hybrid DFT (HSE06) run on Sn2ZrF8 [C2/m, monoclinic], nanosheet, 1 layer thick finished: ionization energy = 7.28 eV
hybrid DFT (HSE06) run on Nb2VSe4 [C2/m, monoclinic] (remark: not the ground state) finished: density of states within about 0.2 eV of the Fermi level = 0.200 states/eV per atom, spin polarisation near the Fermi level = 33.58 %, largest spin moment on one atom = 2.420 μB
DFT (r2SCAN) run on In2TeSe [R-3m], Cl substituting for Se, 1 in 7 finished: lattice constant a = 4.327 Å, lattice constant c = 20.81 Å, mean distance from the doped site to its 6 nearest neighbours = 3.110 Å, change in volume per atom = 1.520 %
DFT-PBEsol run on MgNiP [P4/nmm, tetragonal] finished: volume = 13.9 Å³/atom
DD-RSH-CAM run on MgY2ZrO6 [P21/c], neutral O vacancy (site 3 of 3), 40-atom cell finished: calculated widest gap near the Fermi level = 4.259 eV, calculated gap between filled and empty levels = 3.116 eV
PET-OMat-S (machine-learned potential) run on HfZrPt12Ag2 [I4/mmm, tetragonal] finished: transverse speed of sound in a polycrystal = 1.997 km/s, elastic Debye temperature = 263.8 K
hybrid DFT (HSE06) run on SrCa2Te3 [Immm], (010) surface, 12.8 Å film finished: mean distance to the nearest neighbour = 3.189 Å, distance between the film's outermost nuclei = 9.937 Å, shortest distance between two atoms = 3.130 Å
DFT (LDA) run on (010)-oriented Nb5Al surface [Cmmm, orthorhombic], 6.8 Å thick layer (remark: doubtful: it includes the strain energy of another functional's geometry) finished: surface energy = 2.96 J/m2
SevenNet-l3i5 (machine-learned potential) run on (100)-oriented BaYb2NiO5 surface [Immm, orthorhombic], 5.5 Å thick layer finished: surface energy = 1.12 J/m2
DFT (r2SCAN) run on (110)-oriented rubidium hexafluorosilicate surface [Fm-3m, cubic], 11.9 Å thick layer finished: surface energy = 0.21 J/m2
DFT-PBEsol run on (010)-oriented double perovskite In2MnNiO6 surface, 8.0 Å thick layer finished: electron affinity = 5.19 eV
MACE-MPA-0 (machine-learned potential) run on YInSn [P3m1, trigonal] (remark: without LO-TO splitting) finished: top optical phonon = 153 cm-1
hybrid DFT (HSE06) run on CdGa2Se2Te2 [C2, monoclinic], Sb substituting for Te (SbTe), substituted fraction x = 1/10 finished: calculated widest gap near the Fermi level = 0.984 eV, calculated gap between filled and empty levels = 0.984 eV, net spin moment of the cell = 1 μB, largest spin moment on one atom = 0.343 μB
r2SCAN+D3(BJ)-ATM run on W2ReS3Se3 [Cm, monoclinic] (remark: doubtful: it includes the strain energy of another functional's geometry) finished: energy of formation = -0.62 eV/atom
DFT (r2SCAN) run on ScSbNi2O6 [R3, rhombohedral], Ge substituting for Ni (GeNi) (site 2 of 2), substituted fraction x = 1/8 finished: substitution energy = 1.84 eV
WC run on Pd8Sn3Pb [Pm, monoclinic] (remark: doubtful: it includes the strain energy of another functional's geometry) finished: energy of mixing from Pd2Sn and Pd2Pb in the Pnma structure = 6.697 meV/atom
hybrid DFT (HSE06) run on (10-10)-oriented Zr6CuTe2 surface [P-62m, hexagonal], 13.1 Å thick layer finished: work function = 3.52 eV
PBEsol+D3 run on In3Ga3SeTe5 [Cm], neutral Ga-on-In antisite (site 1 of 3), 36-atom cell, from the pure elements (remark: doubtful: it includes the strain energy of another functional's geometry) finished: defect formation energy = 0.00 eV
DFT (r2SCAN) run on PtAg3HgCu3 [Pmmm, orthorhombic] finished: energy of formation = 0.07 eV/atom
SOGGA11 run on La2PdNi3Ga4 [P-4m2], neutral Ga vacancy (site 2 of 3), 30-atom cell, from the pure elements (remark: doubtful: it includes the strain energy of another functional's geometry) finished: defect formation energy = 1.68 eV
AM05 run on Ba6Ni5O15 [R32, rhombohedral], Au substituting for Ni (AuNi) (site 2 of 3), substituted fraction x = 1/5 finished: net spin moment of the cell = 3.052 μB, largest spin moment on one atom = 1.474 μB
HSE12s run on ScZrTi2P2 [I4mm], (100) surface, 5.5 Å film finished: work function = 3.56 eV
vdW-DF-C09 run on Ti5Ga3 [C2/c, monoclinic] finished: density of states within about 0.4 eV of the Fermi level = 1.118 states/eV per atom, spin polarisation near the Fermi level = -4.76 %, largest spin moment on one atom = 0.359 μB
DFT (r2SCAN) run on Ti2VSi6 [C222], (001) surface, 19.4 Å film finished: work function = 3.65 eV